crystal; space group; case; theory; remark; result
amorphous 5:1:3 indium-gallium-zinc oxide; -; "Zn atom (bonded to 4 O and 1 H; to 4 O without the defect; 2.03 Å from the defect) at two interstitial H from a split H2 (charge 0; as one H on metal and a hydroxyl; the metals nearest to either H are Zn at 1.7 Å, Zn at 2.0 Å, In at 2.5 Å, In at 2.6 Å and In at 2.6 Å)"; HSE06 on r2SCAN geometries; "such values missed their lab check; a learned potential made the glass"; ⁶⁷Zn NMR quadrupolar coupling parameter C_Q 14.6 MHz
alpha-Al2O3; -; Si(Al)-Si(Al), charge -1, spin 1/2, about C3 symmetry, nucleus: Al with 6 O at 1.89 to 1.97 Å, 2.85 Å from the atom with the most spin; r2SCAN on HSE06 geometries; "this charge is never the stable one; the isotropic part lacks core polarization"; "a_iso(²⁷Al) -4.78 MHz; axial part b of the aluminum-27 hyperfine interaction (A∥ = A_iso + 2b) 3.85 MHz"
hydroxylated monoclinic HfO2(-111), with 2.3 terminal OH and 2.3 bridging OH per nm²; -; band of the antisymmetric Ru-C stretch of CH bonded to two C and Ru (one mode per cell) at the reacting site after the step O-H* + RuCp2 → O-Ru(C5H5)* + CpH, 1.3 nm² cell; PBEsol; "such values missed their lab check in r2SCAN+rVV10; the product may have lower forms; less sure, as it couples to atoms that were held"; harmonic vibrational wavenumber ν̃ 411 cm⁻¹
In-Zn-O in the amorphous phase (In:Zn at. ratio 5:1); -; "O atom (bonded to 3 In and 1 Zn; 3.06 Å from the defect) at an O vacancy (charge 0; the missing O was bonded to 2 In and 1 Zn; nearest metals In at 1.2 Å, In at 2.1 Å, Zn at 2.2 Å, Zn at 3.1 Å and In at 3.4 Å)"; LAK on r2SCAN geometries; "such values missed their lab check; a learned potential made the glass"; ¹⁷O quadrupolar coupling constant C_Q -1.48 MHz
CdTe; -; Nb(Cd), net spin 1 μB at charge +2 and 2 μB at charge +1; r2SCAN; one charge would lose its carrier to a band; "generalised configuration coordinate offset ΔQ between the +2 and +1 charge states 2.72 amu^½ Å; largest atomic displacement between the +2 and +1 charge states 0.07 angstrom"
adsorbate-free Ni (111) facet; -; "C atom (in C2H5; bonded to 2 H and C, and to 3 Ni of the surface) of the adsorbed product of the step ZnEt2 → ZnEt* + Et*, coverage 1.20 per nm²"; PBEsol ΔSCF on r2SCAN+rVV10 geometries; "its lab check passed, but had no case like this; the product may have lower forms"; C 1s binding energy (referenced to the Fermi level, calibrated to one measured line) 284.16 eV
(2×1)-reconstructed Ge(100) surface with each dimer capped by one OH and one H and all OH on the same side of the row; -; "band of the C-H stretch of CH2 bonded to C and N (the higher in wavenumber of 2 such; one mode per cell) at the reacting site after the step O-H* + Hf(NEtMe)4 → O-Hf(NEtMe)3* + HNEtMe, 1.3 nm² cell"; PBEsol; "not checked against measurements; the product may have lower forms"; IR intensity per cell from the dynamic dipole normal to the surface 1.3 km/mol
AlN; -; Pt(Al), charge -2, spin 1/2, about C1 symmetry, nucleus: N with 3 Al at 1.80 to 1.85 Å and 1 Pt at 2.18 Å, 2.18 Å from the atom with the most spin; DD-PBE0 on HSE06 geometries; -; "a_iso(¹⁴N) 10.5 MHz; dipolar hyperfine coupling T of ¹⁴N (A∥ = A_iso + 2T) 4.90 MHz; ¹⁴N quadrupole coupling constant e²qQ/h 1.72 MHz; Voronoi spin population of the atom 0.097 electrons"
fluorinated TiO2 anatase (101), 5.2 terminal and 5.2 bridging F atoms per nm²; -; etch step *TiF + *O + HF(g) + HF(g) → *TiF-F + *O-H + HF(g), where F is shared with Ti (HF splitting its H-F bond over TiF and O, with a second HF as the proton's relay), at a site with one Ti that starts bonded to O at 1.86, O at 1.93, O at 1.93, O at 1.96, O at 2.00 and F at 1.98 Å, 1.16 nm² cell; rev-vdW-DF2//r2SCAN+rVV10; not checked against measurements; "intrinsic activation barrier (referenced to the adsorbed reactants) 0.93 eV; E_TS (relative to separated reactants) 0.35 eV; reverse activation energy relative to the adsorbed products 0.08 eV; ΔE_overall (maximum of later-state minus earlier-state energy, incl. desorption) 1.18 eV"
o-HfO2 (Pca21) with 12.5 cation % La filled layer by layer into adjacent cation planes stacked along [001] and compensating vacancies at 3.12% of the O positions; -; stress-free, Hf28La4O62 cell, uniform polarization reversal through the tetragonal structure; r2SCAN+rVV10; "the polar phase is strongly distorted; the tetragonal structure is no minimum here, so the path may pass by others"; "mean anion travel with respect to the cation sublattice 0.461 angstrom; path-averaged effective charge of an anion -1.91 e"
amorphous In-Ga-Zn oxide (In:Ga:Zn = 2:3:1); -; "O atom (bonded to 1 In and 2 Ga; 3.47 Å from the defect) at an O vacancy (charge +2; the missing O was bonded to 1 In and 2 Ga; nearest metals Ga at 1.9 Å, Ga at 2.3 Å, In at 2.5 Å, In at 3.0 Å and Ga at 3.2 Å)"; r2SCAN; "not checked against measurements; a learned potential made the glass; without the cell's charged background, about 0.2 eV higher per unit of positive charge; with the core hole its sign may differ"; "initial-state oxygen 1s core-electron binding energy minus its mean value in the film without defects 0.00 eV; O 1s BE shift (initial state only, same atom, defective minus pristine) 0.38 eV"
amorphous GeO2; -; reaction Ge-O + HCl → Ge-Cl + H-O of one molecule with one Ge-O bond, at one 1.74 Å bond picked as typical, with the attacked Ge bonded to 4 O, and the leaving O to 2 Ge at an angle of 126° to the bond; r2SCAN on r2SCAN+rVV10 geometries; "barely checked against measurements; a learned potential made the glass; probably about 0.2 eV too low, to judge by coupled cluster on molecules; the highest of 2 saddles; the attacked bond doesn't fully break"; "energy of the transition state with respect to the separated reactants (free molecule and glass) 0.95 eV; barrier height from the molecule's lowest-energy configuration adjacent to the bond 0.87 eV"
zinc-blende ZnSe; F-43m; Ge on Zn's site, in its lowest form at each charge; HSE06; not checked against measurements; principal value of the isotropic elastic dipole tensor, P, for q = 0 (positive = expansive) 6.1 eV
bond-breaking step that turns adsorbed CH3CH2CH2CH2 into adsorbed CH3CH2CH2CH plus hydrogen adatom on Co/Si-terminated CoSi2(110); -; -; harmonic transition-state theory on r2SCAN+rVV10//rev-vdW-DF2; "the same calculation in rev-vdW-DF2 missed its lab check on barriers; the barrier may be too low, as DFT didn't follow the whole path"; "log10(k_f/s⁻¹) at 200 °C 8.2; log10(k_f/s⁻¹) at 300 °C 9.0; log10(k_f/s⁻¹) at 400 °C 9.6; lg(k_rev/s⁻¹) at 300 °C, site-normalised, unit coverages 7.2"
CH3CH2OH* → CH3CH2O* + H* on Ru(0001) with 1.3 1,5-cyclooctadiene molecules per nm² preadsorbed; -; 1.59 nm² cell, cod: 1,5-cyclooctadiene; harmonic transition-state theory on RPBE//rev-vdW-DF2; -; lg(k_rev/s⁻¹) at 300 °C, site-normalised, unit coverages 3.1
gaseous HfCl; -; name: hafnium monochloride; binary-encounter-Bethe (BEB) theory on Hartree-Fock orbitals with an ωB97M-V threshold; "not checked against measurements; its ionization threshold is unsure"; "electron-impact total ionization cross section (TICS) at 8 eV 0.393 Å²; electron-impact total ionization cross section (TICS) at 10 eV 1.57 Å²; electron-impact total ionization cross section (TICS) at 12 eV 2.54 Å²; electron-impact total ionization cross section (TICS) at 15 eV 4.07 Å²"
monoclinic ZrO2; P21/c; Au on Zr's site, net spin 1 μB at charge 0 and 0 μB at charge -1; r2SCAN; "one charge is never the lowest (negative U); such values missed their lab check"; "effective phonon energy ħΩ in charge state 0, along the 0/-1 configuration coordinate 32 meV; relaxation energy in charge state -1, from the equilibrium geometry of charge state 0 1.30 eV; mean number of phonons emitted (Huang–Rhys factor) on relaxing in charge state -1 from the charge 0 geometry 31; effective phonon energy ħΩ in charge state -1, along the 0/-1 configuration coordinate 36 meV; photoluminescence linewidth at 0 K for recombination of a conduction-band electron with the defect in charge state 0 0.60 eV"
orthorhombic ZrSi2; No. 63; C49 structure, axes c < a < b, in shear on (100) along [001], other stresses relaxed; r2SCAN; past the first instability in r2SCAN; "lowest phonon frequency at 14% shear strain (small-supercell wavevectors, translational modes excluded, negative if imaginary) -2.65 THz; lowest phonon frequency at 21% shear strain (small-supercell wavevectors, translational modes excluded, negative if imaginary) -4.06 THz"
InGaZnO4; P2/m; Os on Ga's site, Ga and Zn ordered in rows, charge 0, spin 3/2, about Cs symmetry, nucleus: Ga with 5 O at 1.92 to 2.00 Å, 3.19 Å from the atom with the most spin; r2SCAN on HSE06 geometries; -; "⁶⁹Ga quadrupolar coupling constant C_Q 14.2 MHz; Voronoi spin population of the atom -0.003 electrons"
zircon-type HfSiO4; -; F(O)-Si(Hf), charge +2, spin 1/2, about C1 symmetry, nucleus: F with 1 Si at 1.64 Å and 1 Hf at 2.47 Å, part of the defect, 2.82 Å from the atom with the most spin; HSE06; -; Voronoi spin population of the atom -0.001 electrons
one oxygen atom introduced into the amorphous Cu50Zr50 structure; -; in one cell, at the most stable site, with nearby atoms Zr 2.18, Zr 2.23, Zr 2.28, Zr 2.34, Zr 2.36, Zr 2.49 Å away; r2SCAN; a learned potential made the glass; "q_Bader(O) -1.48 e; est. partial vol. of O 0.8 Å³; max. host atom displacement (Zr moves most) 0.33 angstrom"
diamond cubic Si; Fd-3m; Au on Si's site next to S on Si's site, charge 0, spin 1/2, about Cs symmetry, nucleus: Si with 3 Si at 2.32 to 2.34 Å and 1 Au at 2.35 Å, 2.35 Å from the atom with the most spin; PBEsol on HSE06 geometries; the isotropic part lacks core polarization; "Fermi-contact hyperfine coupling a for silicon-29 8.93 MHz; ²⁹Si anisotropic hyperfine parameter b (with A∥ = a + 2b) -0.38 MHz"
silicon–bromine bond cleavage by HF in aqueous media on a halogen-etched silicon surface modeled as a Si(SiH3)3–Br cluster; -; 6 further explicit waters, etchant at 1 mol/L, associative path; ωB97M-V/C-PCM//B3LYP-D4; "this method missed its lab check; the change with temperature is unreliable; rough, as its top isn't a saddle"; log10 of the per-bond transition state theory rate in s⁻¹ at 80 °C in 1 M etchant 4.5
Pd(111) (clean surface); -; ordered monolayer of the amine C6H7N (R-NH2 → RNH2*, R = phenyl), 5.09 molecules per nm², 2 per cell; BEEF-vdW on rev-vdW-DF2 geometries; "not checked against measurements; r2SCAN+rVV10's magnetism here may be an artefact; not every molecule is bonded to the surface; without spin, though the layer may be magnetic"; energy of reaction per attached molecule starting from the unfunctionalised substrate and the gas (negative if downhill) -0.45 eV
(111)-oriented SrF2 surface; -; ligand transfer F* + Sn(acac)2 → acac* + SnF(acac), which hands acac to a top Sr atom (originally bonded to 7 F), 1.29 nm² cell; rev-vdW-DF2//r2SCAN+rVV10; not checked against measurements; "binding energy of the reactant on the surface before reaction (negative if bound) -0.95 eV; E_rxn, isolated reactants to isolated products 0.28 eV"
α-quartz SiO2; No. 154; C(Si)-F(i), net spin 1 μB at charge -2 and 0 μB at charge -3; HSE06; "it has rearranged away from the named sites; the pair isn't bound at some charges; an unsure charge correction; from an extrapolated curve; such values missed their lab check"; relaxation energy in charge state -3, from the equilibrium geometry of charge state -2 3.32 eV
4H-SiC; No. 186; Cl(C)-Ga(Si), 4H polytype, charge 0, Cs symmetry, atom: the defect's Cl, with 3 Si and 1 Ga as neighbours; RPBE at r2SCAN's lattice; -; highest single-atom vibrational wavenumber in a 96-site cell with one k-point and all other atoms frozen 296 cm⁻¹
zinc-blende BP; F-43m; Ta on B's site; DD-RSH-CAM; "a charge may not be stable; unreliable, as a larger cell changes the relaxation energy greatly"; structural relaxation energy after a defect of charge +1 captures an electron 0.43 eV
sinoite (Si2N2O); -; C(N)-C(N), in its lowest form at each charge; HSE06; not checked against measurements; Ω_rel at q = 0 9.8 Å³
reaction Mo((CH3)3CN)2Cl2* → Mo((CH3)3CN)2Cl* + Cl* on Mo(110) precovered with 9.1 NH per nm²; -; 1.75 nm² cell; harmonic transition-state theory on rev-vdW-DF2; "this method missed its lab check on clean surfaces' barriers; the layer has a lower arrangement that the search missed; the barrier may be far too high, as the path may not begin at the reactant's lowest pose; no saddle was found on the path; may be too fast, as any rise to the separated fragments isn't counted"; log10 of the reactive sticking probability at 300 °C, assuming no blocking by the layer 0.0
rhombohedral Bi2Se3; No. 166; Sr(Bi), in the growth that favours it most, with chemical potentials relative to the elements of -4.82 eV for Sr and -1.09 eV for Bi; r2SCAN+rVV10 with HSE06 band edges; not checked against measurements; "defect formation energy at the valence band maximum (q = -1) 0.92 eV; E_form (E_F at midgap) 0.52 eV"
SiH2CH3 adsorbed on Ni/Si-terminated NiSi(111) precovered with 6.9 Cl per nm²; -; 1.16 nm² cell; RPBE//rev-vdW-DF2; the same calculation in rev-vdW-DF2 missed its lab check on clean surfaces; "formation energy relative to CH4(g), SiH4(g) and H2(g) 0.66 eV; ΔΔE_ads vs. clean surface (positive = weaker binding) 0.81 eV"